DFT results

| compound | functional | remark | segregation energy relative to the same defect in bulk MoSi2 (negative = favourable) [eV] |
|---|---|---|---|
| diffusion of the Si self-interstitial along the (112)[1-10] symmetric tilt grain boundary in C11b MoSi2 | RPBE | not checked against measurements | -4.27 |